Within HSEsol, BaMgTeSe (P63mc) is found to have a calculated E_gap of 2.98 eV.